Computed values

Q: What does HSE06+D3(BJ) give for HfPtSe2Te2 (space group P3m1, no. 156)?
A: The computed minimum vertical band gap is 1.202 eV.

Task: estimate the rVV10 result for AlSbSe4 (space group C2/m, no. 12).
Answer: crystallographic density Dx 5.148 g/cm³, average distance from each atom to its closest neighbor 2.633 Å, cell parameter a 11.95 Å, unit cell dimension b 3.818 Å, c lattice constant 6.622 Å and β (conventional cell) 97.07 °

Q: What does DFT (PBEsol) give for Li3WO3H3 (space group R3, no. 146) (remark: doubtful)?
A: The hole effective mass mh* harmonically averaged over directions is 3.332 mₑ.

Task: estimate the DFT (PBEsol) result for ScGa3N4 (space group P-43m, no. 215).
Answer: V/N 12 Å^3/atom

Task: estimate the DFT (r2SCAN) result for 6H-SiC (starting from the P63mc structure).
Answer: ΔEf -0.4 eV per atom
Experiment gives it a formation enthalpy of -65.2 kJ/mol (6H, 298 K).

Task: estimate the DFT (r2SCAN) result for Li2SnF6 (space group P321, no. 150) ((10-10) in-plane biaxial strain of +2%, no out-of-plane cell relaxation).
Answer: average electron effective mass 0.78 mₑ

Task: estimate the PET-OMat-S (machine-learned potential) result for RuCuCo (space group P3m1, no. 156).
Answer: ΔEf 0.2 eV per atom

Q: What does DFT (PBEsol) give for Fe2Ni7 (space group P-62m, no. 189) (-2.4% biaxial strain parallel to (10-10))?
A: The V/N is 10 Å^3/atom.

Q: What does DD-RSH-CAM give for C4F4S3 (space group P-1, no. 2)?
A: The computed bandgap energy is 5.2 eV.

Task: estimate the RPA@r²SCAN result for MoS2 (space group P63mc).
Answer: ΔEf -0.7 eV per atom
As measured, MoS2 (molybdenite, C7, P63/mmc) has a formation enthalpy of -276.1 kJ/mol (298.15 K).

Task: estimate the DFT (r2SCAN) result for Hf7Ga2O6 (space group C2/m, no. 12).
Answer: computed bandgap energy 0.0 eV

Q: What does GLLB-SC give for SrPb5Te6 (space group C2/m, no. 12)?
A: The computed minimum vertical band gap is 1.949 eV.

Q: What does DFT (r2SCAN) give for YTaN2O (space group P4mm, no. 99) (at 10 GPa)?
A: The Debye temperature from elastic constants is 427.8 K.

Task: estimate the WC result for Pd5Cu3 (space group P4/mmm, no. 123) (+2.25% [100]/[001] shear strain).
Answer: density of electronic states g(E) within roughly 0.2 eV on either side of the Fermi level 1.144 states/eV per atom

Q: What does TASK give for Pb3Zn2S5 (space group I4/mmm) (remark: doubtful)?
A: The average electron effective mass is 0.28 mₑ.

Task: estimate the HSE06+D3(BJ) result for SeO (space group Ama2, no. 40).
Answer: computed minimum vertical band gap 1.265 eV